DFT results

1. SiO2 on (001) silicon (model 3), Si vacancy (charge 0; 0.6 Å into the Si from the interface; nearest its centre are Si at 1.8 Å, O at 1.9 Å and O at 1.9 Å) in a stack: PBEsol on HSE06 geometries (remark: atoms' shifts narrowly missed their lab check; one small model of the interface; includes a wider rearrangement of the stack; atoms move off their sites) initial-state Si 2p binding-energy shift caused by the defect (one atom 3.1 Å from the defect's centre, the higher in value of 2 sorts there) 0.21 eV, initial-state O 1s binding-energy shift caused by the defect (one atom 3.4 Å from the defect's centre) 0.10 eV, initial-state Si 2p binding-energy shift caused by the defect (one atom 3.6 Å from the defect's centre) -0.22 eV, initial-state O 1s binding-energy shift caused by the defect (one atom 3.6 Å from the defect's centre) 0.09 eV, initial-state O 1s binding-energy shift caused by the defect (one atom 3.7 Å from the defect's centre) 0.10 eV, initial-state Si 2p binding-energy shift caused by the defect (one atom 3.7 Å from the defect's centre) 0.00 eV
2. Si4O5N2-on-silicon system with (001) substrate orientation, N vacancy (charge 0; spin moment 1 μB; 1.0 Å into the amorphous Si4O5N2 from the interface; nearest its centre are O at 0.4 Å, Si at 1.7 Å and Si at 2.0 Å) in a stack: PBEsol on HSE06 geometries (remark: atoms' shifts narrowly missed their lab check; one small model of the interface; atoms move off their sites) initial-state Si 2p binding-energy shift caused by the defect (one atom 3.7 Å from the defect's centre) 0.03 eV, initial-state Si 2p binding-energy shift caused by the defect (one atom 3.8 Å from the defect's centre, the lower in value of 2 sorts there) 0.00 eV, initial-state Si 2p binding-energy shift caused by the defect (one atom 3.8 Å from the defect's centre, the higher in value of 2 sorts there) 0.09 eV, initial-state Si 2p binding-energy shift caused by the defect (one atom 3.9 Å from the defect's centre) 0.14 eV, initial-state O 1s binding-energy shift caused by the defect (one atom 3.9 Å from the defect's centre) 0.12 eV